Computed values

At the r²SCAN level, V on W's site in amorphous Ta40W35Si25 (mean over sites) (remark: not checked against measurements; a learned potential made the glass; only 2 sites gave a value; sites were chosen for an easy hop of the host's atom) shows an E_bind to an adjacent W vacancy (> 0 for attraction) of 0.04 eV.

At the RPBE on r²SCAN geometries level, P substituted at the W position in non-crystalline Ru₄₆W₂₈N₂₆ (averaged over sites) (remark: not checked against measurements; a learned potential made the glass; some hops differ from the host atom's; only 1 site gave a value; sites were chosen for an easy hop of the host's atom) shows an E_bind to an adjacent W vacancy (> 0 for attraction) of 1.03 eV and a vacancy-assisted diffusion activation energy measured from the W self-diffusion value (difference of migration barriers, less the binding to the vacancy) of 0.17 eV.

At the r²SCAN level, Be substituted at the W position in non-crystalline W₄N (averaged over sites) (remark: not checked against measurements; a learned potential made the glass; sites were chosen for an easy hop of the host's atom) shows an E_bind to an adjacent W vacancy (> 0 for attraction) of -0.16 eV, a barrier to jump into a neighbouring W vacancy of 0.48 eV and a vacancy-assisted diffusion activation energy measured from the W self-diffusion value (difference of migration barriers, less the binding to the vacancy) of -0.16 eV.

At the RPBE on r²SCAN geometries level, Si substituted at the W position in non-crystalline WN (averaged over sites) (remark: not checked against measurements; a learned potential made the glass; only 1 site gave a value; sites were chosen for an easy hop of the host's atom) shows an E_bind to an adjacent W vacancy (> 0 for attraction) of -0.36 eV.

According to PBEsol on r²SCAN geometries, Ga substituted at the W position in non-crystalline W₃₉Si₂₃N₃₈ (averaged over sites) (remark: not checked against measurements; a learned potential made the glass; some hops don't start from their lowest state; sites were chosen for an easy hop of the host's atom) has an E_bind to an adjacent W vacancy (> 0 for attraction) of 0.22 eV.

According to RPBE on r²SCAN geometries, Zn substituted at the W position in non-crystalline Ni₅₅W₄₅ (averaged over sites) (remark: not checked against measurements; a learned potential made the glass; only 1 site gave a value; sites were chosen for an easy hop of the host's atom) has an E_bind to an adjacent W vacancy (> 0 for attraction) of 0.05 eV and a barrier to jump into a neighbouring W vacancy of 0.07 eV.